Ti substituting for Si at the Σ11 (113)[1-10] symmetric tilt grain boundary in fluorite NiSi2, substituting on the most compressed Si site, one solute atom per 0.72 nm²; r²SCAN (remark: not checked against measurements); segregation energy from a substitutional site in bulk NiSi2 (negative if bound): 0.08 eV